First-principles data

formula  system  method  remark  result
low-quartz SiO2 (0001) surface covered with geminal silanols at 9.7 OH groups per nm²  etch step (*O)2SiF(OH) + HF(g) + NH3(g) → (*O)2SiF2 + H2O(g) + NH3(g) (HF replacing OH, with NH3 as the proton's relay), in-plane cell area of 1.44 nm²  HSE06-D3(BJ)//r²SCAN+rVV10 with a ωB97M-V cluster correction  r2SCAN+rVV10 missed its lab check on barriers; a higher saddle may lie on the way; a proton is already shared or passed in the adsorbed state; the saddle covers only a later part of the step; the saddle may be that of another motion  activation energy from the adsorbed state 0.67 eV; overall energy barrier (largest increase from any state to a subsequent one, including desorption) 1.36 eV
Si(110) surface with its remaining dangling bonds terminated by H  reaction SiH3CH3(g) → SiH2CH3* + H* (dissociative adsorption) at two top atoms that face each other across a trough (bare Si and bare Si), surface supercell of 1.25 nm²  r²SCAN+rVV10  this method missed its lab check on barriers  activation energy from the adsorbed state 0.05 eV; transition-state energy relative to the separated reactants -0.20 eV; reverse activation energy 2.21 eV; maximum uphill energy along the reaction pathway, from any state to any later one 0.05 eV